## perovskite SrHfO3 with 1 Sc for Hf and 1 Ta for Hf in 8 formula units, lowest arrangement found, stress-free, space group P-1, pseudocubic axes a ≤ b ≤ c
DFT (PBEsol) results
remark: not checked against measurements
lattice constant a: 4.056 Å
cell parameter along the b axis: 4.059 Å
lattice constant c: 4.060 Å
V_cell/Z: 66.84 Å3
average cation–anion–cation bond angle between linked octahedra: 157.3 degrees
largest cell-angle deviation Δθ_max from 90°: 0.4 degrees

## monoclinic zirconia in P2_1/c, No. 14, complex of a Zr-site vacancy and the H interstitial, most favourable atomic arrangement for each defect charge
DFT (r2SCAN) results
remark: not checked against measurements
ΔV_rel (q = -3, E_F = E_V): 7.6 Å3
relaxation volume at charge -3, Fermi level at the bottom of the conduction band: 7.3 Å3
strain derivative of the defect formation energy, dE_f/dε, for biaxial tension in the (001) plane, q = -3, E_F at the VBM: -155 meV/%
dE_f/dε (uniaxial stress ∥ [100], tensile ε > 0, q = -3, E_F = E_VBM): -146 meV/%

## amorphous InGaZnO_x (In/Ga/Zn molar ratio 1/1/2), O atom (bonded to 1 In and 2 Zn at 1.91 to 2.02 Å), no defects, quench #5
r²SCAN with semicore states results
remark: such values missed their lab check; a learned potential made the glass
electric quadrupole coupling constant C_Q of the O-17 nucleus: 5.02 MHz

## amorphous InGaZnO4, In atom (bonded to 5 O; 3.51 Å from the defect) at interstitial H (charge -1; as H on metal; nearest metals Ga at 1.6 Å, Ga at 2.1 Å, Zn at 3.3 Å, In at 3.3 Å and Ga at 3.3 Å)
LAK on r²SCAN geometries results
remark: such values missed their lab check, which had only other elements; a learned potential made the glass; usually not the lowest form at this charge
indium-115 quadrupolar coupling C_Q: 271 MHz